Calculated properties

Compound & System & Method & Remark & Result \\
\hline
freestanding HfO$_2$ membrane with ($\bar{1}$11) faces and 6 cation layers, derived from the monoclinic P21/c polymorph & 2×1 cell, bare, doped with 1 Si for Hf per 87 Å² cell, dopants in the second cation layer & one-shot HSE06 on r2SCAN+rVV10 orbitals and geometries & not checked against measurements & E$_{sol}$ (α-cristobalite in, m-HfO$_2$ out) 2.386 eV per Si \\
freestanding Hf$_{0.5}$Zr$_{0.5}$O$_2$ membrane with ($\bar{1}$11) faces and 6 cation layers, derived from the monoclinic P21/c polymorph & Hf and Zr in alternate planes, bare, doped with 1 Si for Hf per 44 Å² cell, dopants in the outermost cation layer & PBEsol on r2SCAN+rVV10 geometries & not checked against measurements & E$_{sol}$ (α-cristobalite in, m-HfO$_2$ out) 0.922 eV per Si; doping-induced shift of the dopant-side vacuum level relative to the far-side vacuum level 0.68 eV \\